Computed values

HSE gives As_Sc in thortveitite-type Sc2Ge2O7 (substituted fraction x = 1/6) a calculated largest spacing between adjacent energy levels near the Fermi level of 5.300 eV and a calculated highest occupied to lowest unoccupied eigenvalue gap of 5.300 eV.
HSE03 predicts that rhombohedral GaAl3As4 in R3m, #160 has a calculated largest spacing between adjacent energy levels near the Fermi level of 1.756 eV and a calculated highest occupied to lowest unoccupied eigenvalue gap of 1.756 eV. Experimentally, Ga0.25Al0.75As (alloy, F-43m) has a band gap of 2.0 eV (300 K, indirect, Schottky barrier photoresponse).